Simulation summary

| Formula | Symmetry | Functional | Result |
|---|---|---|---|
| NiPd$_3$Zn$_4$ | No. 139 | r²SCAN | imaginary dielectric function ε$_2$ (interband only) at 0.5 eV 38; imaginary dielectric function ε$_2$ (interband only) at 0.75 eV 18; imaginary dielectric function ε$_2$ (interband only) at 1 eV 13; imaginary dielectric function ε$_2$ (interband only) at 1.25 eV 12; imaginary dielectric function ε$_2$ (interband only) at 1.5 eV 11; imaginary dielectric function ε$_2$ (interband only) at 2 eV 13 |
| Y2PdIn8 | P4/mmm | r²SCAN | imaginary dielectric function ε$_2$ (interband only) at 3 eV 12; imaginary dielectric function ε$_2$ (interband only) at 5 eV 6.2 |
| Ba$_2$RhPt$_3$Sn$_4$ | No. 115 | r²SCAN | imaginary dielectric function ε$_2$ (interband only) at 3 eV 6.3; imaginary dielectric function ε$_2$ (interband only) at 5 eV 7.9 |
| YNbNi | No. 59 | r²SCAN | imaginary dielectric function ε$_2$ (interband only) at 3 eV 17; imaginary dielectric function ε$_2$ (interband only) at 5 eV 7.5 |
| Nb$_4$Ga$_2$N | No. 55 | r²SCAN | imaginary dielectric function ε$_2$ (interband only) at 3 eV 18; imaginary dielectric function ε$_2$ (interband only) at 5 eV 11 |
| Nd2Zn3Ge6 | Cmcm | r²SCAN | imaginary dielectric function ε$_2$ (interband only) at 3 eV 23; imaginary dielectric function ε$_2$ (interband only) at 5 eV 8.9 |
| BaAg | Pm-3m | r²SCAN | imaginary dielectric function ε$_2$ (interband only) at 3 eV 9.1; imaginary dielectric function ε$_2$ (interband only) at 5 eV 4.6 |
| Y$_3$Pd$_2$Al$_7$ | No. 166 | r²SCAN | imaginary dielectric function ε$_2$ (interband only) at 3 eV 17; imaginary dielectric function ε$_2$ (interband only) at 5 eV 7.1 |
| Zr$_3$Se$_4$ | No. 176 | r²SCAN+rVV10 | imaginary dielectric function ε$_2$ (interband only) at 3 eV 6.9; imaginary dielectric function ε$_2$ (interband only) at 5 eV 7.2 |
| Y$_3$Sb$_2$Se | No. 71 | r²SCAN+rVV10 | imaginary dielectric function ε$_2$ (interband only) at 0.5 eV 5.1; imaginary dielectric function ε$_2$ (interband only) at 0.75 eV 1.4; imaginary dielectric function ε$_2$ (interband only) at 1 eV 0.80; imaginary dielectric function ε$_2$ (interband only) at 1.25 eV 1.5; imaginary dielectric function ε$_2$ (interband only) at 1.5 eV 3.6; imaginary dielectric function ε$_2$ (interband only) at 2 eV 6.2 |
| MgRu$_2$P$_2$ | No. 139 | r²SCAN | imaginary dielectric function ε$_2$ (interband only) at 0.5 eV 30; imaginary dielectric function ε$_2$ (interband only) at 0.75 eV 15; imaginary dielectric function ε$_2$ (interband only) at 1 eV 14; imaginary dielectric function ε$_2$ (interband only) at 1.25 eV 14; imaginary dielectric function ε$_2$ (interband only) at 1.5 eV 13; imaginary dielectric function ε$_2$ (interband only) at 2 eV 12 |
| ZrFeZn | No. 74 | r²SCAN | imaginary dielectric function ε$_2$ (interband only) at 0.5 eV 56; imaginary dielectric function ε$_2$ (interband only) at 0.75 eV 42; imaginary dielectric function ε$_2$ (interband only) at 1 eV 34; imaginary dielectric function ε$_2$ (interband only) at 1.25 eV 31; imaginary dielectric function ε$_2$ (interband only) at 1.5 eV 27; imaginary dielectric function ε$_2$ (interband only) at 2 eV 20 |
| MgMnCo$_2$C | No. 123 | r²SCAN | imaginary dielectric function ε$_2$ (interband only) at 0.5 eV 30; imaginary dielectric function ε$_2$ (interband only) at 0.75 eV 27; imaginary dielectric function ε$_2$ (interband only) at 1 eV 21; imaginary dielectric function ε$_2$ (interband only) at 1.25 eV 22; imaginary dielectric function ε$_2$ (interband only) at 1.5 eV 18; imaginary dielectric function ε$_2$ (interband only) at 2 eV 19 |
| Y$_2$RhPt$_3$Si$_4$ | No. 115 | r²SCAN | imaginary dielectric function ε$_2$ (interband only) at 3 eV 11; imaginary dielectric function ε$_2$ (interband only) at 5 eV 8.1 |
| LaPt$_2$P$_2$ | No. 129 | r²SCAN | imaginary dielectric function ε$_2$ (interband only) at 3 eV 13; imaginary dielectric function ε$_2$ (interband only) at 5 eV 9.0 |
| BaGaAl$_3$ | No. 107 | r²SCAN | imaginary dielectric function ε$_2$ (interband only) at 0.5 eV 28; imaginary dielectric function ε$_2$ (interband only) at 0.75 eV 29; imaginary dielectric function ε$_2$ (interband only) at 1 eV 23; imaginary dielectric function ε$_2$ (interband only) at 1.25 eV 21; imaginary dielectric function ε$_2$ (interband only) at 1.5 eV 23; imaginary dielectric function ε$_2$ (interband only) at 2 eV 32 |